DFT results

With HSE06 with spin-orbit coupling, we obtain for orthorhombic BiScS$_3$ (Pnma, orthorhombic) a calculated E$_g$ of 1.80 eV.

With DFT (r2SCAN), we obtain for triclinic PdAg$_{40}$Au$_{15}$ (P1, triclinic) a K$_0$ of 116 GPa.

With r2SCANh, we obtain for orthorhombic SrAu$_2$In$_2$ (Pnma, orthorhombic) a net spin moment of 0.00 Bohr magnetons per atom.

Calculations on monoclinic Hf$_{15}$RuGe$_{16}$ (Cm, monoclinic) with DFT-PBEsol yield an atomic volume of 17.7 Å³/atom.

Calculations on monoclinic Hf$_2$CuP (P2$_1$/m, monoclinic) with DFT (r2SCAN) yield a calculated density of 11.42 g/cm^3, an energy relative to competing phases of -9 meV atom⁻¹, an atomisation energy per atom of 5.87 eV atom⁻¹ and a DOS at the Fermi level of 0.51 per eV per atom.

With r2SCAN+rVV10, we obtain for rhombohedral YInTe$_3$ (R3m, rhombohedral) a calculated density of 5.52 g/cm^3, an energy relative to competing phases of 20 meV atom⁻¹ and an atomisation energy per atom of 3.93 eV atom⁻¹.

With DFT (r2SCAN), we obtain for rhombohedral GdMg$_3$Ni$_8$ (R3m, rhombohedral) an atomic volume of 13.4 Å³/atom.

Calculations on rhombohedral Sc$_4$BSe$_3$ (R$\bar{3}$m, rhombohedral) with r2SCAN+rVV10 (remark: the magnetic order is undecided) yield a max. atomic moment of 0.06 μ_B, a magnetization of 0.01 T, an abs(P(E$_F$)) of 31 % and an energy of the lowest non-ferromagnetic order relative to the ferromagnetic state of 1 meV per magnetic atom.